compound; space group; system; theory; shortest As–As distance [angstrom]
Ba4Mg2AsO5; P1; middle pair; r2SCAN; 2.513
AsSSe6Sn3Ti; Pm, #6; middle pair; rVV10; 3.795
AsPt4S6Se5Zr2; Cm, #8; far pair; r2SCAN+D3(BJ); 7.824
AsO7Sr3V2; Cm, #8; middle pair; r2SCAN; 3.742
AsGe5Nb6Sc4; Amm2, #38; far pair; r2SCAN; 5.411
AsCd6S2Se5Zn2; Pm, #6; close pair; r2SCAN; 4.119
Ga12Al4AsN13P2; Pm; close pair; r2SCAN; 3.290
Sn6Ge14As; P1; far pair; r2SCAN; 4.915